[r2SCAN+rVV10] Cl-terminated Si(100)-(2×1) (one Cl per dimer atom), etch step (*O)(*Si)(*SiCl)SiCl + Cl2(g) → (*Si)(*SiCl)SiCl2 + *OCl (Cl2 breaking the Si-O back bond; O inserted in one of its back bonds), 1.18 nm² cell (remark: its k-points omit Γ, so the gap may be too wide): slab HOMO energy vs. vacuum before the reaction step = -6.27 eV, vacuum-referenced lowest unoccupied eigenvalue of the slab prior to the step = -4.56 eV, slab HOMO energy vs. vacuum after reaction, with any gas-phase product removed = -6.26 eV, bottom of the slab's unoccupied states relative to vacuum at the end of the step, with any evolved gas removed = -4.72 eV
[r2SCAN+rVV10] SiO₂ (amorphous, OH surface density 4.1/nm²), etch step (*O)2SiCl2 + HF(g) → (*O)SiCl2F + *OH (HF breaking the Si-O back bond; once the site has reacted with 1 HCl), at the Si that starts bonded to O at 1.60, O at 1.61, Cl at 2.02 and Cl at 2.04 Å, whose 1.61 Å bond breaks, 1.45 nm² cell (remark: one patch of a glass that a learned potential made; one site of one small amorphous model; the surface is metastable, as it has a lower form): slab HOMO energy vs. vacuum before the reaction step = -7.97 eV, vacuum-referenced lowest unoccupied eigenvalue of the slab prior to the step = -1.63 eV, μ⊥(TS) − μ⊥(initial surface) per cell, positive toward the vacuum = -0.03 e Å